Simulation summary

Within harmonic transition-state theory on r2SCAN+rVV10//rev-vdW-DF2, AlCl2_ads → AlCl_ads + Cl_ads on aluminum-terminated Ni2Al3(10-11) (remark: the same calculation in rev-vdW-DF2 missed its lab check on barriers) is found to have a 200 °C forward rate constant, log10(k/s⁻¹) of 11.5, a 300 °C forward rate constant, log10(k/s⁻¹) of 11.7, a 400 °C forward rate constant, log10(k/s⁻¹) of 11.8 and a base-10 logarithm of the per-site reverse rate constant in s⁻¹ at 300 °C and unit coverages of 6.3.

the fragmentation of surface-bound RhCl(CO) into surface-bound RhCl and CO on the (211) face of rhodium initially covered by 5.6 CO/nm² (slab cell with a surface area of 1.07 nm²) was studied in harmonic transition-state theory on rev-vdW-DF2 (remark: this method missed its lab check on clean surfaces' barriers; an adsorbed state may be short-lived; the saddle has no imaginary mode on a rigid slab; the saddle is mainly another motion than the bond's breaking), where its 200 °C forward rate constant, log10(k/s⁻¹) equals 10.4, its 300 °C forward rate constant, log10(k/s⁻¹) equals 10.7 and its 400 °C forward rate constant, log10(k/s⁻¹) equals 10.9.

Within harmonic transition-state theory on rev-vdW-DF2, the reaction Ni(CH3CH(CH2)CH3)Cl* → NiCl* + CH3CH(CH2)CH3* on Al-terminated NiAl(100) (remark: this method missed its lab check on barriers; the saddle has no imaginary mode on a rigid slab) is found to have a 200 °C forward rate constant, log10(k/s⁻¹) of 8.1, a 300 °C forward rate constant, log10(k/s⁻¹) of 8.9, a 400 °C forward rate constant, log10(k/s⁻¹) of 9.5 and a base-10 logarithm of the per-site reverse rate constant in s⁻¹ at 300 °C and unit coverages of 6.6.

Within harmonic transition-state theory on rev-vdW-DF2, the step (CH3)2NNH2* → CH3N(CH2)NH2* + H* on TMM-precovered Ru(0001) (2.9 TMM/nm²) (1.02 nm² cell, tmm: trimethylenemethane) (remark: this method missed its lab check on clean surfaces' barriers; the barrier may be too high, as the path starts above the reactants' lowest state; may be too fast, as any rise to the separated fragments isn't counted) is found to have a 200 °C forward rate constant, log10(k/s⁻¹) of 2.8, a 300 °C forward rate constant, log10(k/s⁻¹) of 4.4, a 400 °C forward rate constant, log10(k/s⁻¹) of 5.6 and a base-10 logarithm of the reaction probability per incident gas molecule at 300 °C, if not blocked by the layer of -9.4.

Within harmonic transition-state theory on rev-vdW-DF2, the reaction Al(CH3CH(CH2)CH3)(iPr-amd)* → Al(iPr-amd)* + CH3CH(CH2)CH3* on Al/Cu-terminated θ-CuAl2(101) (iPr-amd: N,N'-diisopropylacetamidinate) (remark: this method missed its lab check on barriers) is found to have a 200 °C forward rate constant, log10(k/s⁻¹) of 6.0, a 300 °C forward rate constant, log10(k/s⁻¹) of 7.4, a 400 °C forward rate constant, log10(k/s⁻¹) of 8.3 and a base-10 logarithm of the per-site reverse rate constant in s⁻¹ at 300 °C and unit coverages of 9.0.

*N2H4 → *NH2NH + *H on Mo(321) predosed with chlorine to 7.2 atoms nm⁻² (slab cell with a surface area of 1.11 nm²) was studied in harmonic transition-state theory on rev-vdW-DF2 (remark: this method missed its lab check on clean surfaces' barriers), where its 200 °C forward rate constant, log10(k/s⁻¹) equals 7.8, its 300 °C forward rate constant, log10(k/s⁻¹) equals 8.7, its 400 °C forward rate constant, log10(k/s⁻¹) equals 9.3 and its base-10 logarithm of the per-site reverse rate constant in s⁻¹ at 300 °C and unit coverages equals 3.1.

the dissociation of adsorbed CH3CH(CH3)OH into adsorbed CH3C(CH3)OH and H on PF3-precovered Ir(111) (2.9 PF3 per nm²) (slab cell with a surface area of 1.03 nm²) was studied in harmonic transition-state theory on optB88-vdW//rev-vdW-DF2 (remark: the same calculation in rev-vdW-DF2 missed its lab check on clean surfaces' barriers; may be too fast, as any rise to the separated fragments isn't counted), where its 200 °C forward rate constant, log10(k/s⁻¹) equals 6.6, its 300 °C forward rate constant, log10(k/s⁻¹) equals 7.8 and its 400 °C forward rate constant, log10(k/s⁻¹) equals 8.7.

Within harmonic transition-state theory on r2SCAN+rVV10//rev-vdW-DF2, the reaction Al(Me-amd)(CH3)2* → Al(Me-amd)(CH3)* + CH3* on Al/Cu-terminated η2-CuAl(001) (axes b < c < a) (Me-amd: N,N'-dimethylacetamidinate) (remark: the same calculation in rev-vdW-DF2 missed its lab check on barriers) is found to have a 200 °C forward rate constant, log10(k/s⁻¹) of 9.8, a 300 °C forward rate constant, log10(k/s⁻¹) of 10.5, a 400 °C forward rate constant, log10(k/s⁻¹) of 11.0, a base-10 logarithm of the per-site reverse rate constant in s⁻¹ at 300 °C and unit coverages of 3.2 and a log10 of the reaction probability per gas-surface collision at 300 °C of 0.0.